Compound  System  Functional  Remark  Energy change from the bare film (per H2O taken up, negative if favorable) [eV]
slab model of the orthorhombic Pca21 ZrO₂ (001) surface (free-standing, 8 cation layers)  polar axis [001], 2 H₂O added to each side of the 27 Å² surface cell, positive and negative refer to the as-cut polarization  PBEsol on r2SCAN+rVV10 geometries  the same calculation in r2SCAN+rVV10 missed its lab check; the film left that phase as it relaxed, and what it became depends on the search; rough, as the bare film leaves this phase  -1.432
a free-standing (001) film of 4 cation layers cut from polar orthorhombic (Pca21) HfO2  polar axis c, with 2 H2O taken up on each face per 26 Å² cell  r2SCAN on r2SCAN+rVV10 geometries  the same calculation in r2SCAN+rVV10 missed its lab check; includes the effect of the field from its faces' net charge; it may have no barrier to the lower form; rough, as the bare film leaves this phase; only metastable  -1.326